Calculated properties

W-for-Ga substitution with extra H near the interface of a-SiO2 capping a-InGaZnO4 (model 2), 1.8 Å into the a-InGaZnO4 from interface 1
functional: r2SCAN meta-GGA
remark: one site in one model; includes a wider rearrangement of the stack; an unsure charge correction; the passivant doesn't stay bonded at the defect; not checked against measurements
DFT reaction energy of passivation against H2 molecules, EF at mid-gap in amorphous InGaZnO4 (negative values exothermic): -1.08 eV

Ir(111) covered by a quarter monolayer of fcc-hollow O in a (2×2) structure, band of the bend of CH bonded to two C, Ir and Pt (mixed with the C-C stretch of CH bonded to two C and Pt; C-C stretch of CH2 bonded to C and Ir; the highest in wavenumber of 4 such; one mode per cell) at the reacting site after the step Pt(MeCp)Me3 → C9H15Pt* + H* (Pt(MeCp)Me3 dissociates at a C-H bond of the ring's methyl), supercell cross-section 1.0 nm²
functional: rev-vdW-DF2
remark: not checked against measurements; the product may have lower forms
IR intensity per cell with the field normal to the surface: 1.6 km/mol

interstitial H in amorphous In-Si oxide (In:Si = 5:1), 155-atom sample no. 3, Fermi level at the conduction band minimum, against ½H2
functional: HSE06 (relaxed in HSE06)
remark: a learned potential made the glass; the activation energy is too high, to judge by measurements on In-Ga-Zn oxides
E_f + Em (lowest formation energy, long-range migration barrier), q = +1: 0.18 eV

rutile titanium dioxide, Pd_Ti, net spin moment: 0 μB for charge 0, 1 μB for charge -1
functional: HSE06 hybrid DFT
remark: depends on the cell's size; the host also self-traps holes; such values missed their lab check
full width at half maximum of the emission band at 0 K for hole capture at charge -1: 0.55 eV

amorphous indium-gallium oxide (2:1 In:Ga), Ga atom (bonded to 4 O; 2.15 Å from the defect) at an O vacancy (charge +2; the missing O was bonded to 3 Ga; nearest metals Ga at 2.2 Å, Ga at 2.5 Å, Ga at 2.6 Å, Ga at 2.8 Å and Ga at 3.1 Å)
functional: LAK on r²SCAN geometries
remark: such values missed their lab check; a learned potential made the glass; the structure isn't a minimum in HSE06
⁷¹Ga quadrupolar coupling constant C_Q: -15.1 MHz

In-Ga-Zn oxide (amorphous, 4:1:1 metal atomic ratio), O atom (bonded to 4 In; 3.44 Å from the defect) at an O vacancy with one H 4.2 Å away (charge -1; as H on metal; the missing O was bonded to 1 In and 2 Ga; the metals nearest to the vacant site are Zn at 1.7 Å, In at 1.8 Å, In at 2.3 Å, In at 2.4 Å and Ga at 3.5 Å)
functional: r2SCAN meta-GGA
remark: such values missed their lab check; a learned potential made the glass; metals trap two of the electrons, and in HSE06 such forms are almost never as stable as charge +1
nuclear quadrupole coupling constant C_Q of ¹⁷O: 0.75 MHz
ηQ: 0.55

gaseous YCl2(SH), name: dichloro(sulfanyl)yttrium
functional: G0W0@ωB97X-D3(BJ)//ωB97X-D3(BJ)
remark: not checked against measurements
binding energy of occupied level 7, counted from the highest, with levels of like energy grouped: 14.0 eV
binding energy of occupied level 8, counted from the highest, with levels of like energy grouped: 21.8 eV
binding energy of occupied level 9, counted from the highest, with levels of like energy grouped: 24.1 eV
binding energy of occupied level 10, counted from the highest, with levels of like energy grouped: 34.0 eV

Zn0.67Mg0.33O (wurtzite), Sc content 12.5% of cation sites, compensating cation vacancies 6.25% of cation sites, zero external stress, random alloy modelled by one Zn23Mg16Sc6O48 SQS
functional: HSE06 on r²SCAN+rVV10 geometries
remark: this method missed its lab check
calculated band gap (counting any defect levels): 3.02 eV

substitutional Cu on the Al site at the Al3Sc(111)/Ru(0001) coincidence interface, most open Al lattice site, one substitutional solute per 0.87 nm² of interface, 3:13 surface-cell coincidence, 16.1° rotation between lattices, Ru strain 2.7% / 2.7%
functional: r2SCAN meta-GGA
remark: not checked against measurements; an idealized interface, with no sites tried inside the Ru
bulk-to-segregation-site energy difference for the solute, substitutional in bulk Al3Sc as reference (negative = exothermic segregation): 0.19 eV

tetragonal Al3Hf (I4/mmm), unsupported 0.94-nm-thick nanosheet with (112) faces, made, D0_22 structure, 4 atomic layers thick
functional: r2SCAN meta-GGA
electronic density of states at the Fermi energy, N(EF): 0.391 states/(eV atom)

MoB-type tungsten monoboride
functional: RPBE
remark: not checked against measurements
AFS (sum of spin-up and spin-down): 28.7 Å⁻²
Fermi velocity averaged over the Fermi surface: 6.85 ×10⁵ m/s
electronic density of states at the Fermi energy, N(EF): 0.307 states/(eV atom)

HZO (HfZrO4) (Pc), Cr_Hf, polar orthorhombic phase, Hf and Zr in alternate (001) planes, charge 0, spin 1, about C1 symmetry, nucleus: Zr with 7 O at 2.04 to 2.33 Å, 3.34 Å from the atom with the most spin
functional: r²SCAN on HSE06 geometries
remark: hardly checked against measurements for such a metal; the isotropic part lacks core polarization; in a test radical the isotropic part was over 25% off the all-electron value
b(⁹¹Zr) (axial hf coupling, A∥ = a + 2b): -0.51 MHz